DFT results

Compound, Space group, System, Functional, Remark, Result
hexagonal lanthanum oxide, -, "Zr–vacancy complex (Zr_La–V_La), in the lowest form on its migration path", DFT-r2SCAN, a rival form or path lies close; not checked against measurements, "relaxation volume (charge state -2, electron reservoir at the VBM) -2.4 Å3; relaxation volume for q = -2, EF at the CBM -3.0 Å3"
gallium phosphide, F-43m, "N_P at the ISF on the (111) plane, charge 0", r²SCAN (VASP), -, ΔV_rel at a site remote from the fault plane -21.9 Å3
monoclinic hafnium oxide, P2_1/c, "H–N complex (H_i–N_i), in its lowest form at each charge", DFT-HSE06, not checked against measurements, "relaxation volume (charge state +2, electron reservoir at the VBM) 5.3 Å3; relaxation volume for q = +2, EF at the CBM 5.4 Å3; change in formation energy per unit tensile biaxial strain in the (001) plane for charge state +2 with the Fermi level at the valence band maximum -113 meV/%; slope of defect formation energy vs. tensile strain, uniaxial stress along [100], charge +2, Fermi level at the valence band edge 1 meV/%"
silicon, -, "Ge–vacancy complex (Ge_Si–V_Si), in its lowest form at each charge", DD-r²SCAN, the spin is unsure, "relaxation volume in charge state 0 -18.5 Å3; minimum dE_f/dε over defect orientations for biaxial tensile strain in the (001) plane, charge state 0 29 meV/%; largest (most positive or least negative) strain derivative of the formation energy among defect orientations, (001) biaxial tension, q = 0 375 meV/%; strain sensitivity of the defect formation energy under [110] uniaxial tensile stress, signed minimum over orientations (q = 0) 13 meV/%; highest slope of formation energy vs. tensile strain among defect orientations, uniaxial stress along [110], charge 0 177 meV/%"
bixbyite indium oxide, Ia-3, "Co atom occupying an In lattice site, in its lowest form at each charge", DFT-r2SCAN, not checked against measurements, "relaxation volume (charge state -1, electron reservoir at the VBM) -4.1 Å3; relaxation volume for q = -1, EF at the CBM -9.5 Å3"
germanium, -, "Ge vacancy, in its lowest form at each charge", DD-r²SCAN, the spin is unsure, "relaxation volume (charge state -2, electron reservoir at the VBM) -17.5 Å3; relaxation volume for q = -2, EF at the CBM -32.9 Å3; minimum dE_f/dε over defect orientations for biaxial tensile strain in the (001) plane, q = -2, EF at the VBM 64 meV/%; maximum dE_f/dε over defect orientations for biaxial tensile strain in the (001) plane, q = -2, EF at the VBM 187 meV/%; dE_f/dε for uniaxial stress ∥ [110] (ε > 0 in tension, q = -2, EF = E_VBM, min. over orientations) 31 meV/%; upper limit over orientations of the formation energy vs. tensile strain slope, uniaxial stress along [110], charge -2, Fermi energy at the valence band edge 92 meV/%"
3C-silicon carbide, -, "P atom occupying a Si lattice site, in its lowest form at each charge", DD-r²SCAN, not checked against measurements, "relaxation volume (charge state +1, electron reservoir at the VBM) -2.6 Å3; relaxation volume for q = +1, EF at the CBM -2.9 Å3; change in formation energy per unit tensile biaxial strain in the (001) plane for charge state +1 with the Fermi level at the valence band maximum 52 meV/%; slope of defect formation energy vs. tensile strain, uniaxial stress along [110], charge +1, Fermi level at the valence band edge 27 meV/%"
disilicon dinitride oxide, Cmc2_1, "H interstitial defect, in its lowest form at each charge", DFT-r2SCAN, not checked against measurements, "relaxation volume (charge state -1, electron reservoir at the VBM) 6.2 Å3; relaxation volume for q = -1, EF at the CBM -4.5 Å3; change in formation energy per unit tensile biaxial strain in the (001) plane for charge state -1 with the Fermi level at the valence band maximum -116 meV/%; slope of defect formation energy vs. tensile strain, uniaxial stress along [100], charge -1, Fermi level at the valence band edge -83 meV/%"
hexagonal germanium dioxide, -, "B atom occupying a Ge lattice site, in its lowest form at each charge", DFT-HSE06, not checked against measurements, "relaxation volume (charge state -1, electron reservoir at the VBM) -20.4 Å3; relaxation volume for q = -1, EF at the CBM -29.4 Å3; change in formation energy per unit tensile biaxial strain in the (001) plane for charge state -1 with the Fermi level at the valence band maximum 49 meV/%; dE_f/dε for uniaxial stress ∥ [100] (ε > 0 in tension, q = -1, EF = E_VBM, min. over orientations) -2 meV/%; upper limit over orientations of the formation energy vs. tensile strain slope, uniaxial stress along [100], charge -1, Fermi energy at the valence band edge 28 meV/%"
boron nitride, F-43m, "N-on-B antisite, in its lowest form at each charge", DFT-r2SCAN, not checked against measurements, "relaxation volume (charge state +1, electron reservoir at the VBM) 1.6 Å3; relaxation volume for q = +1, EF at the CBM 2.1 Å3; change in formation energy per unit tensile biaxial strain in the (001) plane for charge state +1 with the Fermi level at the valence band maximum -62 meV/%; dE_f/dε for uniaxial stress ∥ [110] (ε > 0 in tension, q = +1, EF = E_VBM, min. over orientations) -106 meV/%; upper limit over orientations of the formation energy vs. tensile strain slope, uniaxial stress along [110], charge +1, Fermi energy at the valence band edge 44 meV/%"
gold, -, "Zr–vacancy complex (Zr_Au–V_Au), in the lowest form on its migration path", DFT-r2SCAN, the same calculation in PBEsol missed its lab check, Ω_rel -4.1 Å3
Ni2Al3, P-3m1, "Cu atom occupying an Al lattice site, the 1a Al site", DFT-r2SCAN, -, "Ω_rel (supercell size: 180 sites) -1.6 Å3; distance from the point-defect atom to the closest nickel atom 2.44 Å; Q_Bader(Cu), defect atom -0.14 e"